With rVV10, we obtain for SiGeO4 (P1) (remark: doubtful: it includes the strain energy of another functional's geometry) an alloy formation enthalpy from the P1 parent compounds SiO2 and GeO2 of 13.81 meV per atom.